formula, space group, system, functional, remark, result
tungsten mononitride, No. 221, "interstitial argon diffusion, at rest Ar takes a site of N and pushes that atom out", PBEsol + harmonic transition-state theory on rescaled r2SCAN geometries and vibrations, "not checked against measurements; the lowest interstitial has a host atom off its site, which may take a high barrier to reach; in the undisturbed crystal it would dissolve less, bind to vacancies much more strongly and perhaps move faster; the small cell strains the interstitial, raising its energy; one saddle of the network is mostly a move of host atoms, with an assumed prefactor; a lower path may have been missed; most of the impurity would be trapped at vacancies, so a measured diffusivity would be lower; reaching this path from the most stable site may cost more", "log10 diffusivity (m²/s, T = 100 °C) -52.8; log10 diffusivity (m²/s, T = 400 °C) -32.7; log10 diffusivity (m²/s, T = 800 °C) -23.4; diffusion activation energy Q (from the slope of the Arrhenius plot at 400 °C) 3.34 eV; log10 of the diffusion pre-exponential factor D0 (m²/s) at 400 °C -7.7"
amorphous Hf2Si2O5N2, -, "reaction Si-N + HBr → Si-Br + H-N of one molecule with one Si-N bond, lowest found in a search over such bonds", r2SCAN on r2SCAN+rVV10 geometries, "barely checked against measurements; a learned potential made the glass; probably about 0.2 eV too low, to judge by coupled cluster on molecules; the search is unsure in glasses with a metal; the molecule may have easier ways to react; the attacked bond doesn't fully break; a higher saddle may lie on the way", barrier height ΔE‡ relative to the infinitely separated molecule and glass 2.22 eV
gaseous FeH, -, name: iron monohydride, CCSD(T)//ωB97X-D3(BJ), spin-contaminated, AEA 0.93 eV
2H-MoS2, P63/mmc, "Cl on S's site next to Se on S's site, 2H polytype, at the measured lattice, charge +1, atom: Mo with 4 S at 2.39 to 2.40 Å, 1 Cl at 2.46 Å and 1 Se at 2.52 Å, 2.5 Å from the defect", PBEsol ΔSCF on r2SCAN geometries, "such values missed their lab check, which had only other elements", Mo 3d binding energy shift with respect to the pristine bulk 0.51 eV
amorphous oxide of Ga and Zn in the atomic ratio 1:1, -, "O atom (neighbours Ga at 1.87 Å (which has 3 O), Ga at 1.88 Å (4 O), Zn at 1.90 Å (3 O); 2.89 Å from the defect) at an O vacancy holding one H (charge 0; as H on metal; the missing O was bonded to 2 Ga and 2 Zn; nearest metals Zn at 1.8 Å, Ga at 2.1 Å, Zn at 2.6 Å, Ga at 2.8 Å and Zn at 3.1 Å)", HSE06 on r2SCAN geometries, not checked against measurements; a learned potential made the glass; it may ionize in a larger cell; this form is never the stable one in HSE06, Fermi contact coupling A_iso of ¹⁷O -166 MHz; smallest-magnitude principal value of the ¹⁷O hyperfine tensor -160 MHz; intermediate-magnitude principal value of the ¹⁷O hyperfine tensor -160 MHz; ¹⁷O hyperfine coupling Azz (largest-magnitude principal value) -179 MHz
4H-silicon carbide, -, "magnesium replacing silicon next to vanadium replacing silicon, 4H polytype, charge +1, spin 1, on the hexagonal site of Si and the quasi-cubic site of Si, about Cs symmetry, nucleus: C with 4 Si at 1.88 to 1.90 Å, 2.9 Å from the atom with the most spin, mean of 2 alike", r2SCAN on HSE06 geometries, -, local spin population from Voronoi analysis 0.060 electrons
"In-Ga-Zn oxide (amorphous, 5:1:3 metal atomic ratio)", -, "Ga atom (bonded to 4 O; 3.65 Å from the defect) at an O vacancy holding one H (charge -1; as H on metal; the missing O was bonded to 2 In and 2 Zn; nearest metals Zn at 1.7 Å, Zn at 2.0 Å, In at 2.3 Å, In at 2.4 Å and Ga at 3.5 Å)", r²SCAN, "not checked against measurements; a learned potential made the glass; it may ionize in a larger cell; metals trap two of the electrons, and in HSE06 such forms are almost never as stable as charge +1; without the cell's charged background, about 0.2 eV higher per unit of positive charge; with the core hole its sign may differ", "Ga 1s binding energy shift in the initial-state approximation, relative to the Ga mean in the pristine film -0.04 eV; initial-state Ga 1s core-level binding energy shift relative to the same atom in the defect-free structure 0.00 eV"
Zn₂SnO₄ (P₄₁₂₂) with Ta at 1.5×10²¹ cm⁻³ on 6.25% of Zn sites, -, "periodic array of neutral dopants, site beside 6 O, at the undoped r2SCAN lattice, site symmetry 1, no spin-orbit coupling", r²SCAN, not checked against measurements; its carriers are neither clearly free nor bound, "computed lowest majority-spin in-gap impurity band centre, E − E_VBM 0.15 eV; computed lower edge of the lowest majority-spin in-gap impurity band relative to the VBM 0.10 eV; computed top of the lowest impurity band in the majority-spin channel in the band gap, measured from the valence band maximum 0.20 eV; electron occupancy of the lowest spin-up (majority) impurity band in the gap 100 %; percentage of the lowest majority-spin impurity band in the gap residing on Ta 1 %; share on Ta's neighbours of the lowest majority-spin impurity band in the gap 7 %"
solid Fe2(C4H8Se2)(CO)6 (C4H8Se2 has SMILES CC(C[Se-])C[Se-]), -, "molecular crystal, space group Pnma, 4 formula units per primitive cell", r2SCAN+rVV10//rev-vdW-DF2, the same calculation in rev-vdW-DF2 missed its lab check on differences between like compounds, energy of sublimation in the static-lattice approximation 115.4 kJ mol⁻¹; ΔH_subl at T = 298 K 110.9 kJ mol⁻¹
solid Ti(C9H19O4Si2)2(OSiMe3)2 (C9H19O4Si2 has SMILES C[Si](C)(C)OC(=O)C=C([O-])O[Si](C)(C)C), -, "molecular crystal, space group C2/c, 2 formula units per primitive cell, hypothetical packing copied from the Zr analogue", PBE0-D4//rev-vdW-DF2, the same calculation in rev-vdW-DF2 missed its lab check on differences between like compounds, energy of sublimation in the static-lattice approximation 126.9 kJ mol⁻¹; ΔH_subl at T = 298 K 122.9 kJ mol⁻¹; D4 dispersion correction to the static sublimation energy 152.4 kJ mol⁻¹
zirconium diboride, No. 191, interstitial germanium diffusion, optB86b-vdW on r2SCAN geometries, not checked against measurements; may not be converged with the cell's size, dissolution energy of Ge at the rate-limiting saddle point (reference: bulk germanium) 13.13 eV
molybdenum interstitial in amorphous MgSiO₃, -, "charge +3, mean over cells' lowest sites", r²SCAN, this method missed its lab check; a learned potential made the glass, NN distance around Mo 2.04 Å
reaction Ir(MeCp)(chd)* + O* → Ir(cyclo[C(CH2)CHCHCHCH])(chd)* + OH* on Ir(100), -, "chd: 1,3-cyclohexadiene", RPBE//rev-vdW-DF2, "an adsorbate's ring lies on the surface, and has nearly left its metal", activation energy Ea (reference: reactants adsorbed separately) 1.10 eV
Q³ α-cristobalite SiO₂(101) surface (4.9 SiOH nm⁻²), -, "band of the O-H stretch of weakly hydrogen-bonded OH bonded to Si (the 3rd highest in wavenumber of 3 such; one mode per cell) at the reacting site after the step Hf-O-H* + ZrCl4 → Hf-O-ZrCl3* + HCl (earlier: HfCl4 binds at O-H and loses Cl as HCl, then H2O replaces the grafted group's Cl with OH, releasing HCl (three times)), 1.6 nm² cell", rev-vdW-DF2, such values missed their lab check in r2SCAN+rVV10; the product may have lower forms, harmonic frequency ω 3479 cm⁻¹
"In-Ga-Zn oxide (amorphous, 2:3:1 metal atomic ratio)", -, "Ga atom (bonded to 4 O; 3.66 Å from the defect) at interstitial H (charge -1; as H on metal; nearest metals Ga at 1.5 Å, Ga at 2.5 Å, Ga at 2.7 Å, In at 2.9 Å and In at 3.2 Å)", LAK on r2SCAN geometries, such values missed their lab check; a learned potential made the glass; usually not the lowest form at this charge, gallium-71 quadrupolar coupling C_Q -20.2 MHz
magnesium oxide, -, "nitrogen replacing oxygen next to sodium replacing magnesium, charge +3, spin 1/2, about C1 symmetry, nucleus: O with 6 Mg at 1.89 to 2.22 Å, 2.98 Å from the atom with the most spin", HSE06, -, smallest-magnitude principal value of the ¹⁷O hyperfine tensor 0.55 MHz; intermediate-magnitude principal value of the ¹⁷O hyperfine tensor 0.63 MHz; ¹⁷O A-tensor eigenvalue of largest magnitude -3.46 MHz; core-polarization contribution to the ¹⁷O isotropic hyperfine coupling constant 0.88 MHz
gaseous ZnCl(NMe2), -, name: chloro(dimethylamido)zinc, G0W0@ωB97X-D3(BJ)//ωB97X-D3(BJ), not checked against measurements, "IE of occupied level 14, numbered from the top with degenerate levels merged 24.4 eV; IE of occupied level 15, numbered from the top with degenerate levels merged 27.4 eV"
amorphous-phase Ga₂O₃, -, "Ga atom (bonded to 4 O; to 5 O without the defect; 2.37 Å from the defect) at an O vacancy (charge +2; the missing O was bonded to 4 Ga; nearest metals Ga at 2.1 Å, Ga at 2.1 Å, Ga at 2.3 Å, Ga at 2.4 Å and Ga at 3.1 Å)", LAK on r2SCAN geometries, such values missed their lab check; a learned potential made the glass, gallium-71 quadrupolar coupling C_Q -11.3 MHz
"hydroxylated wurtzite ZnO(0001), with 5.6 bridging OH per nm²", -, "reaction O-H* + Ti(OiPr)4 → O-Ti(OiPr)3* + iPrOH (first ligand exchange), 1.08 nm² cell", rev-vdW-DF2//r2SCAN+rVV10, not checked against measurements; the polar slab has an unscreened field, "precursor-state adsorption energy before reaction (negative = bound) -2.15 eV; E_rxn (separated products vs. separated reactants) -1.42 eV; energy of reaction from isolated reactants to adsorbed products, before any product desorbs -1.63 eV; E_des of the gaseous product 0.21 eV"
thallium-doped GaAs (F-43m) with a dopant concentration of 6.9×10²⁰ atoms/cm³ (3.12% of the gallium replaced), -, "neutral dopants in a periodic supercell, lattice constants fixed at the undoped r2SCAN values, -43m site symmetry", r²SCAN, not checked against measurements, average Tl nearest-neighbor distance 2.626 Å; displacement of the Tl atom from its ideal lattice site 0.00 Å; average bond length of the replaced host atom before doping 2.454 Å
copper, No. 225, "foreign Co atom on the (100) crystal face, unreconstructed, with the step along [011], on the vicinal (9 -1 1) surface with terraces 11.4 Å wide, one Co per 7.6 Å of step, with Co attached to the step as an adatom", PBEsol, converged only to about 0.04 eV, ΔΦ relative to the clean surface -0.09 eV
"isolated slab of 7 cation layers cleaved from bulk α-Al₂O₃ (corundum, R3̄c) along the (0001) plane", -, "indexed on a 4.8 × 4.8 × 13.0 Å cell, 2×2 cell, bare, doped with 1 Sc for Al per 78 Å² cell, dopants in the middle layers", r2SCAN+rVV10, not checked against measurements; the k-mesh can miss a band edge, E_vac − E_VBM at the surface with the higher E_vac 6.68 eV; IP (surface with the lower vacuum level) 6.53 eV; electron affinity of the surface with the higher vacuum level 1.38 eV; EA (lower-vacuum-level face) 1.23 eV; computed band-gap energy (counting any surface states) 5.30 eV
amorphous SiBCN containing 8 atomic percent hydrogen (modeled as Si₂₈B₂₄N₅₄C₈H₁₀), -, "reaction B-N + HBr → B-Br + H-N of one molecule with one B-N bond, at one 1.44 Å bond picked as typical, with the attacked B bonded to 2 N and 1 C, and the leaving N to 2 B and 1 Si at angles of 98° and 129° to the bond", r2SCAN+rVV10, this method missed its lab check on reaction energies; the glass is a bond-switching model; this glass's gap and easiest reactions may be those of defects; the attacked bond doesn't fully break, reaction energy relative to the gas-phase molecule and the pristine glass (negative = exothermic) 0.50 eV
amorphous oxide of Ga and Zn in the atomic ratio 1:5, -, "O atom (bonded to 4 Zn; 3.11 Å from the defect) at interstitial H (charge -1; as a hydroxyl; nearest metals Zn at 2.4 Å, Zn at 2.4 Å, Zn at 2.5 Å, Ga at 2.6 Å and Zn at 2.8 Å)", HSE06 on r2SCAN geometries, "such values missed their lab check; a learned potential made the glass; metals trap two of the electrons, and in HSE06 such forms are almost never as stable as charge +1", ¹⁷O quadrupolar coupling constant C_Q 2.69 MHz